DFT results

Calculations on the (010) surface of SrLaAu3 in Cmcm (14.3 Å film) with PET-MAD-S 1.6 (machine-learned potential) yield a surface formation energy of 0.76 J m⁻².

Calculations on orthorhombic Co3Ni (100) in Pmmn (4.0 Å thin film) with DFT (LDA) (remark: doubtful: it includes the strain energy of another functional's geometry) yield a surface formation energy of 2.69 J m⁻².

Calculations on tetragonal Be2SnSiP4 (100) in I-4 (5.2 Å thin film) with DFT (LDA) (remark: doubtful: it includes the strain energy of another functional's geometry) yield a surface formation energy of 1.12 J m⁻².

Calculations on tetragonal VW4Si3 (101) in I4/mcm (10.7 Å thin film) with PET-OMat-S (machine-learned potential) yield a surface formation energy of 2.30 J m⁻².

With SCAN+rVV10, we obtain for hexagonal Ca3ZnAl3Sn2 (10-10) in P-62m (12.6 Å thin film) (remark: doubtful: it includes the strain energy of another functional's geometry) a surface formation energy of 0.92 J m⁻².

With r2SCAN+SOC, we obtain for monoclinic Ba3Zn4Ge2 (010) in C2/m (6.6 Å thin film) (remark: doubtful: it includes the strain energy of another functional's geometry) a surface formation energy of 0.75 J m⁻².

Calculations on tetragonal BaZn2InSn (100) in P4/nmm (9.3 Å thin film) with rVV10 (remark: doubtful: it includes the strain energy of another functional's geometry) yield a surface formation energy of 0.75 J m⁻².

With AM05, we obtain for tetragonal LaAuO (101) in P4/nmm (14.1 Å thin film) (remark: doubtful: it includes the strain energy of another functional's geometry) a surface formation energy of 0.70 J m⁻².